First-principles data

According to RPA@PBEsol//r2SCAN+rVV10, EtOH adsorbed on Si(100)-(2×1), with one OH and one H on each dimer, and every OH on the same side of the row (coverage 0.85 per nm², intact) (remark: not checked against measurements) has an energy of adsorption, negative when adsorption is favorable of -0.65 eV.
According to HSE06 on r2SCAN geometries, a Ga atom (bonded to 4 O at 1.81 to 1.90 Å) in amorphous InGaZnO4 of low density (5.24 g/cm³) (defect-free, quenched sample 6) (remark: such values missed their lab check; a learned potential made the glass) has a ⁷¹Ga C_Q of -16.1 MHz.
According to transition-state theory on r2SCAN+rVV10, the reaction O-H* + MoO2Cl2 → O-MoO2Cl* + HCl at a full inhibitor layer of acetylacetone (enol) (bound by Hacac + OH* → C5H7O2* + H2O; 0.7 per nm²) on methylated amorphous SiO2 (a model of SiOCH), with 2.8 Si-CH3 and 1.4 OH per nm² (1.45 nm² cell, gas at 10 Pa) (remark: not checked against measurements; one patch of a glass that a learned potential made; the slab may have a lower form; with estimated vibrations) has a base-10 logarithm of the per-site net rate in s⁻¹ at 250 °C, assuming no competing reactions of -13.9, a base-10 logarithm of the per-site net rate in s⁻¹ at 400 °C, assuming no competing reactions of -10.9 and a base-10 logarithm of the per-site net rate in s⁻¹ at 550 °C, assuming no competing reactions of -8.9.
At the HSE06 hybrid DFT level, an N vacancy near the interface of SiO2 on Si3N4 (3.6 Å into the amorphous Si3N4 from interface 2, at a site bonded to 3 Si) (remark: one site in one model; this method missed its lab check) shows an isotropic Si-29 hyperfine coupling constant of the atom with the largest spin density, charge state 0 of -867.1 MHz.
At the CCSD(T)//ωB97X-D3(BJ) level, Ru⁻ formation from gaseous Ru(OAc) by electron attachment with loss of neutral OAc (remark: not checked against measurements; an atom's spin-orbit lowering may be too small) shows a thermochemical reaction threshold ΔE(0 K) of 2.66 eV.
At the ωB97M-V/SMD//B3LYP-D4 with no outer waters level, [Mn(NH2OH)(H2O)5]²⁺ in aqueous solution (octahedral, sextet, ligand bound by 1 O on N, protonated at amine N; ligand, in any protonation state: hydroxylamine) shows an E_HOMO of -9.244 eV, an ε_LUMO (orbital may be diffuse) of 0.340 eV, a Gibbs energy of solvation in a continuum solvent of -871.0 kJ/mol and a total dipole moment (COM origin) of 8.75 D.
According to r2SCAN meta-GGA, O at the Ir(111)/3C-SiC(111) coincidence interface with Si-terminated SiC (one solute atom per 0.77 nm², matched at 4:3 surface cells, rotated by 30°, SiC strained by 1.9% and 1.9%) (remark: this method missed its lab check; an idealized interface, with no sites tried inside the SiC; the conductor would break within itself first; includes a transfer of charge that parted faces wouldn't have) has an effect of solute on work of separation, per solute atom, Rice-Wang (positive = cohesion-enhancing, negative = embrittling), SiC-side fracture surface carrying the solute of -3.06 eV and a ΔW_sep/A, solute on the SiC fracture surface of -0.64 J m-2.
At the LC-ωPBE-D3(BJ)/SMD//B3LYP-D4 level, the aqueous reaction of HF with Sn(OH)3-NHSn(OH)3 (a model cluster for the oxidised surface of tin nitride) that breaks the Sn–N bond (3 further explicit waters, etchant at 1 mol/L, a path on which the metal first binds the new group) (remark: this method missed its lab check; the change with temperature is unreliable; the metal has fewer neighbors than in many solids, so may react far more easily than its film; the metal may hold too few waters; ωB97M-V's barriers on metals are below measured ones; forms with a further bridge, which can be much lower, were left out) shows a per-bond log10 TST rate (rate in s⁻¹) for 1 M etchant at T = 80 °C of 4.3.
According to HSE06 hybrid DFT, regular Zn-O bond near the a-HfO2/a-InGa3Zn2O8 interface (0.3 Å into the amorphous HfO2 from interface 1, total charge 0, reaction: Zn-O + H2O → Zn-OH + H-O) (remark: one path at one site in one model; an end point may not be fully relaxed; the path dips below its end; not checked against measurements) has an energy of the final state with respect to the neutral site plus free H2O of 0.51 eV.
At the r2SCAN+rVV10 on rescaled r2SCAN geometries level, N trapped at a vacancy of C in TaC (Fm-3m) (remark: not checked against measurements) shows a log₁₀(N_vac/N_host) for a trapped N fraction of 0.5 at T = 100 °C of -72.5, a log₁₀(N_vac/N_host) for a trapped N fraction of 0.5 at T = 400 °C of -40.2 and a log₁₀(N_vac/N_host) for a trapped N fraction of 0.5 at T = 800 °C of -25.2.
According to optB88-vdW//rev-vdW-DF2, cyclo[C(CH)CHCHCHCH](ads) on Ir(211) (remark: the same calculation in rev-vdW-DF2 missed its lab check) has a formation energy with CH4(g) and H2(g) as reference states of 4.87 eV.
According to LAK on r2SCAN geometries, an O atom (bonded to 3 In and 1 Zn; 3.34 Å from the defect) at interstitial H (charge -1; as a hydroxyl; nearest metals In at 2.5 Å, Zn at 2.7 Å, In at 2.8 Å, In at 2.8 Å and In at 3.1 Å) in amorphous mixed oxide of indium, gallium and zinc in the atomic proportions 2:1:3 (remark: such values missed their lab check; a learned potential made the glass; it may ionize in a larger cell; metals trap two of the electrons, and in HSE06 such forms are almost never as stable as charge +1; includes a lasting rearrangement of the glass) has a NQCC C_Q for ¹⁷O of -3.78 MHz.
According to RPBE on rescaled PBEsol geometries, a free-standing 0.8 nm thick (110) film of CoAl (Pm-3m) (4 atomic layers, with 8.9 O atoms/nm² adsorbed in an ordered layer on the top face) has a density of states at the Fermi energy per conductor atom of 0.804 states/(eV atom).
At the r2SCAN meta-GGA level, the N_O defect in a-In-Ga-Zn-O with a cation ratio of In:Ga:Zn = 1:2:1 (at an O site originally bonded to Ga at 1.84 Å, Zn at 1.92 Å, In at 2.10 Å, Fermi level at the conduction band minimum, against ½N2 and ½O2) (remark: a learned potential made the glass; not checked against measurements, and a related check on crystals missed; one site in one model; includes a lasting rearrangement of the glass) shows an energy required to form the defect in charge state -1 of 4.18 eV.
According to r2SCAN + T-matrix and Boltzmann transport, an Y-on-Si substitution (YSi) in β-silicon nitride (P63/m, #176) (charge -1, no free-carrier scattering, 1e20 defects/cm³, averaged over directions) (remark: this method missed its lab check on dopants that give free carriers; the defect's scattering is probably a little low; this method makes the pure crystal's conductivity far too high) has a LTC at 300 K with a 20 nm boundary MFP of 15.6 W/mK, a LTC at 300 K with a 100 nm boundary MFP of 25.4 W/mK and a LTC at 300 K with a 1000 nm boundary MFP of 35.3 W/mK.
According to ωB97X-D3(BJ), gaseous Zr(NMe2)4⁻ (doublet, anion of: tetrakis(dimethylamido)zirconium (TDMAZ)) (remark: the ion is at best metastable) has an E_ZPE of 8.738 eV.